HSE06 on r2SCAN geometries gives a Ga atom (bonded to 5 O at 1.84 to 2.11 Å) in amorphous InGaZnO4 (cooled at 270 K/ps) (defect-free, quenched sample 6) (remark: such values missed their lab check; a learned potential made the glass; the sign means little, as η is near 1) a ⁷¹Ga quadrupolar coupling constant C_Q of 15.9 MHz.

r2SCAN with semicore states predicts that a Ga atom (bonded to 4 O at 1.83 to 1.87 Å) (the 3rd highest in coupling of 3 such) in amorphous Ga2O3 (a-Ga2O3) (defect-free quenched configuration #4) (remark: such values missed their lab check; a learned potential made the glass) has a ⁷¹Ga quadrupolar coupling constant C_Q of 13.5 MHz.